Calculated properties

crystal & space group & system & theory & remark & result \\
\hline
gas-phase ion-pair formation e⁻ + HfMeCl3 → HfMeCl2⁺ + Cl⁻ + e⁻ & - & - & r2SCAN-D4//ωB97X-D3(BJ) & not checked against measurements & thermochemical threshold energy at 0 K 9.10 eV \\
TiH(N(CH3)2)2Cl adsorbed on Al-terminated γ-TiAl(110) & - & - & rev-vdW-DF2 & - & shortest bond from adsorbate Ti to surface Ti 2.79 Å; shortest bond from adsorbate Ti to surface Al 2.90 Å; shortest bond from adsorbate N to surface Al 1.98 Å; shortest bond from adsorbate H to surface Ti 1.92 Å; shortest bond from adsorbate H to surface Al 2.00 Å; longest Ti-N bond length within the adsorbate 2.15 Å \\
gas-phase dissociation SiEt2Cl⁺ → SiEt2 + Cl⁺ & - & - & ωB97M-V//ωB97X-D3(BJ) & not checked against measurements & dissociation energy at 0 K 10.31 eV \\
ZrO$_{2}$:Al (Pca2₁, 6.25% cation-site substitution, 1.56% of O sites vacant for charge balance) & - & (111)-oriented film at +1% epitaxial strain, biaxial, one Zr$_{30}$Al$_{2}$O$_{63}$ special quasirandom structure, uniform switching in which polar layers become spacers and vice versa & GGA-PBEsol & not checked against measurements & switching barrier 29.1 meV per formula unit; energy of the reversed state relative to the start, with the dopants left in place 25.6 meV per formula unit; spontaneous polarization (half the charge switched along c) 39.0 μC/cm² \\
amorphous multicomponent oxide with In, Ga and Zn cations in a mole ratio of 1:3:2 & - & In atom (with a share of the trapped electrons; neighbours O at 2.19, 2.23, 2.35, 2.45 and 2.55 Å; nearest metal Zn at 2.72 Å; 2.04 Å from the defect) at an O vacancy (charge 0; the missing O was bonded to 1 In, 1 Ga and 1 Zn; nearest metals Zn at 1.7 Å, In at 2.0 Å, Ga at 2.6 Å, Zn at 3.2 Å and Ga at 3.6 Å) & r2SCAN ΔSCF & not checked against measurements; a learned potential made the glass & core-level In 3d binding-energy shift (relative to its element's mean in the defect-free film) -0.61 eV \\
(101)-oriented α-cristobalite SiO$_{2}$ with a single-silanol surface concentration of 4.9 × 10¹⁴ cm⁻² & - & C atom (in C3H9NSi; bonded to 3 H and N; one of 2 alike) of the adsorbed product of the step O-SiMe2(NMe2)* + H → O-SiMe(NMe2)* + CH4 (earlier: SiMe2(NMe2)2 binds at O-H and loses NMe2 as HNMe2), adsorbate coverage of 0.61 per nm² & r2SCAN ΔSCF on r2SCAN+rVV10 geometries & its lab check passed, but had no case like this; the product may have lower forms & core-level C 1s binding energy (from the vacuum level of the adsorbate-free surface, calibrated to one measured line) 291.21 eV \\
cuprite Cu$_{2}$O & - & $\mathrm{V_{O}}$, charge 0, atom: Cu with 1 O at 1.94 Å and 3 Cu at 2.43 to 2.44 Å, 1.5 Å from the defect & HSE06 ΔSCF on r2SCAN geometries & such values missed their lab check, which had only other elements & core-level Cu 2p binding-energy shift (relative to the perfect crystal) -0.06 eV \\
cyclo[C(CF$_{3}$)CHC(CF$_{3}$)OSiHO](ads) on Cu(111) & - & - & rev-vdW-DF2 & - & net Bader charge on the adsorbate -0.39 e; work function change on adsorption (one adsorbate per 1.41 nm²) 0.34 eV; highest harmonic wavenumber of the adsorbate 3108 cm-1 \\
F⁺ fragment ion production via e⁻ + NbFCl$_{2}$ → NbCl$_{2}$ + F⁺ + 2e⁻ in the gas phase & - & - & PBE0-D3(BJ)//ωB97X-D3(BJ) & not checked against measurements & thermochemical threshold energy at 0 K 23.16 eV \\
gaseous IrCp⁻ & - & quartet, anion of: (cyclopentadienyl)iridium & ωB97M-V//ωB97X-D3(BJ) & - & electronic energy of the doublet relative to the quartet 0.59 eV \\
monoclinic ZrO$_{2}$ & - & $\mathrm{S_{O}}$, 3-coordinate O site, mean O–Zr bond length 2.09 Å, spin-only moments 0 μB (charge +4) and 1 μB (charge +3) & HISS & it has rearranged away from the named sites; one charge is never the lowest (negative U); a lower electronic state was found; the host also self-traps holes; such values missed their lab check & vertical photoionization energy (hole release from charge +4) 4.78 eV \\
Cl⁻ formation from gaseous ZrCl$_{4}$(AsH$_{3}$) by electron-induced ion-pair dissociation, leaving ZrCl$_{3}$(AsH$_{3}$)⁺ & - & - & r2SCAN-D4//ωB97X-D3(BJ) & not checked against measurements & thermochemical threshold energy at 0 K 7.62 eV \\
AlN & - & $\mathrm{Co_{i}}$, optimal growth conditions for doping, Co at 0 eV on a chemical-potential scale where the pure element is 0 & r2SCAN with HSE06 band edges & a lower state may be missing; not checked against measurements & formation energy with Fermi level at valence band top (charge +1) 2.24 eV; formation energy with Fermi level at valence band top (charge 0) 6.38 eV; formation energy with Fermi level at valence band top (charge -1) 11.01 eV; formation energy with Fermi level at valence band top (charge -2) 17.02 eV; formation energy with Fermi level in mid gap 5.04 eV \\
HfO2 & Pca21 & Ta on Hf's site, net spin 1 μB at charge -2 and 0 μB at charge -3, in a metastable form at charge -3 & HISS & one charge is never the lowest (negative U) & mass-weighted displacement ΔQ between the charge states (-2/-3) 9.13 amu^½ Å; largest displacement of an atom between the charge states (-2/-3) 0.53 Å \\
gas-phase reaction Pt(CO)4 → Pt(CO)3 + CO & - & - & ωB97M-V//PBE0-D3(BJ) & not checked against measurements & bond dissociation enthalpy at 298 K 46.6 kJ/mol; Gibbs energy of reaction at 298 K and 1 bar 0.0 kJ/mol; Gibbs energy of reaction at 500 K and 1 bar -32 kJ/mol; Gibbs energy of reaction at 700 K and 1 bar -64 kJ/mol \\
monoclinic P21/c Hf$_{0.5}$Zr$_{0.5}$O$_{2}$ co-doped with Lu (12.5%) and Nb (12.5%) on the cation sublattice & - & fully relaxed, single Hf$_{12}$Zr$_{12}$Lu$_{4}$Nb$_{4}$O$_{64}$ SQS & r2SCAN+rVV10 & - & monoclinic angle 99.1 degrees; volume per cation site 34.64 Å³ \\
C$_{2}$H$_{2}$_ads → CHC_ads + H_ads step on the Ru/Si-terminated surface of CsCl-type RuSi(110) & - & - & optB88-vdW//rev-vdW-DF2 & not checked against measurements & reaction energy (each species adsorbed separately) 0.45 eV \\
La impurity replacing Hf at the 180° DW on (010) in the polar o-phase (Pca2_1) of HfO$_{2}$ & - & tetragonal mode preserved across the wall, polar layers in registry, charge state -1, defect at (0, 0, 0) in the nonpolar parent cell, one defect per 53 Å² of wall, wall motion with O remaining inside its cation tetrahedron & r2SCAN+rVV10 & not checked against measurements & barrier for the same area of wall without the defect 0.264 eV \\
bare Ru(0001) & - & I atom (bonded to Hf, and to 3 Ru of the surface; one of 2 alike) of intact adsorbed HfI4, coverage 0.99 per nm² & PBEsol ΔSCF on r2SCAN+rVV10 geometries & not checked against measurements; partly dissociated, with a bond stretched by over 18% & core-level I 3d5/2 binding-energy shift (relative to I bonded to Hf in gaseous HfI4, after adding the adsorbate-free surface's work function) -0.81 eV \\
coherent interface of W(001) with TiN(001) & - & 1:1 coincidence cell, rotation angle 0°, TiN strained by 5.9% and 5.9% & GGA-PBEsol & the same calculation in r2SCAN missed its lab check; an idealized interface; the partner is strained, as a thick film wouldn't be; a lower structure may exist & work of adhesion 5.67 J/m² \\
As-for-S substitution in a freestanding 2H-phase MoS$_{2}$ monolayer & - & - & HSE06 hybrid DFT & the spin is unsure; such sites, shapes and spins missed their lab check & net spin moment (charge +1) 2 μB \\
interstitially incorporated Cu in amorphous TeO$_{2}$ & - & total charge 0, sample mean over the set of cells & PBEsol on r2SCAN geometries & not checked against measurements; a learned potential made the glass; charge or spin leaves the guest in some cells & barrier to migrate 10 Å from its lowest site 1.15 eV \\
interstitially incorporated Mg in amorphous Ta$_{2}$O$_{5}$ & - & total charge +2, sample mean over the set of cells & r2SCAN+rVV10 on r2SCAN geometries & not checked against measurements; a learned potential made the glass & barrier to migrate 10 Å from its lowest site 1.73 eV \\
BCl$_{3}$ on bare CoSi$_{2}$(111) terminated by a Si-Co-Si trilayer & - & molecular adsorption, coverage 0.91 nm⁻² & r2SCAN+rVV10 & at best metastable, as a reacted form is lower in r2SCAN+rVV10 & deformation energy of the surface 0.10 eV; deformation energy of the adsorbate 3.14 eV; interaction energy of the deformed adsorbate and surface -3.90 eV; nonlocal dispersion term of the adsorption energy -0.45 eV; zero-point energy change on adsorption -0.03 eV; highest harmonic wavenumber of the adsorbate 562 cm-1 \\
wurtzite GaN & P63mc & P on N's site next to P on N's site, charge +2 & r2SCAN meta-GGA & - & Bader charge of Ga (one atom 1.9 Å from the defect's centre) 1.31 e; Bader charge of Ga (mean over 4 atoms 2.7 Å from the defect's centre) 1.48 e; Bader charge of N (mean over 2 atoms 2.9 Å from the defect's centre) -1.59 e; Bader charge of N (mean over 2 atoms 3.1 Å from the defect's centre) -1.57 e; Bader charge of N (mean over 2 atoms 3.5 Å from the defect's centre) -1.60 e; Bader charge of Ga (mean over 2 atoms 3.6 Å from the defect's centre) 1.50 e \\
reaction SiHF$_{2}$-SiH$_{3}$ + HF$_{2}$⁻ (Si-Si cleavage, aqueous, Si cluster model) & - & extra explicit waters: 3, etchant: 1 M, mechanism: associative & DLPNO-CCSD(T)/CBS//B3LYP-D4 plus ωB97M-V/SMD solvation & this method missed its lab check; the change with temperature is unreliable & log10 of the Eyring rate per bond in s⁻¹ (80 °C, 1 mol/L of etchant) 0.9 \\
wurtzite GaN with Sc on 41.7% of the cation sites, with the dopants confined to every second basal plane & - & stress-free, Ga28Sc20N48 cell & HSE06 hybrid DFT & the same calculation in r2SCAN+rVV10 missed its lab check & optical permittivity perpendicular to c 5.55; optical permittivity along c 5.47 \\
gas-phase dissociation MoO2EtCl⁻ → MoO2Et⁻ (rearranged) + Cl & - & - & ωB97M-V//ωB97X-D3(BJ) & not checked against measurements & dissociation energy at 0 K 3.76 eV \\
gas-phase reaction SBr2 → SBr + Br & - & - & r2SCAN-D4//PBE0-D3(BJ) & not checked against measurements & bond dissociation enthalpy at 298 K 204.4 kJ/mol \\
gas-phase dissociative ionization e⁻ + SeCl(OMe) → SeCl⁺ + OCH3 + 2 e⁻ & - & - & CCSD(T)//ωB97X-D3(BJ) & not checked against measurements & thermochemical threshold energy at 0 K 11.73 eV \\
an isolated pair of neutral N and Mg atoms & - & lowest electronic state found & scalar-relativistic r2SCAN & - & energy of the next electron configuration found above the lowest (0.2 Å apart) 0.32 eV; energy of the next electron configuration found above the lowest (0.25 Å apart) 0.57 eV; energy of the next electron configuration found above the lowest (0.3 Å apart) 0.46 eV; energy of the next electron configuration found above the lowest (0.35 Å apart) 0.21 eV; energy of the next electron configuration found above the lowest (0.4 Å apart) 0.29 eV; energy of the next electron configuration found above the lowest (1.3 Å apart) 0.22 eV \\
Σ3 (112) symmetric tilt grain boundary about the [1-10] axis in CsCl-type NiAl, with W substituting for Al & - & 2.49 solutes per nm² of boundary & PBEsol + Landauer transport & the same calculation in r2SCAN missed its lab check on pure metals' clean boundaries; may not be converged & specific resistance added to the clean boundary's 0.543 fΩ m²; specific resistance 0.824 fΩ m²; mean electron reflection probability 46.4 %; Landauer conductance per area 0.5628 ×10¹⁵ S/m² \\